Simulation summary

GaGd2Ge (space group #38); r2SCAN; main component V_zz of the EFG tensor at Ga: -6.14 ×10²¹ V/m²; (V_xx − V_yy)/V_zz at the Ga site: 0.85; modulus of the gallium nuclear quadrupole coupling e²Qq/h: 25.4 MHz; highest Ga NQR frequency: 14.1 MHz; main component V_zz of the EFG tensor at Ge: -6.09 ×10²¹ V/m²; (V_xx − V_yy)/V_zz at the Ge site: 0.53
Ga2O7Si2 (space group #12); r2SCAN; main component V_zz of the EFG tensor at Ga: 8.56 ×10²¹ V/m²; (V_xx − V_yy)/V_zz at the Ga site: 0.13; modulus of the gallium nuclear quadrupole coupling e²Qq/h: 35.4 MHz; highest Ga NQR frequency: 17.8 MHz; main component V_zz of the EFG tensor at Si: 2.07 ×10²¹ V/m²; (V_xx − V_yy)/V_zz at the Si site: 0.19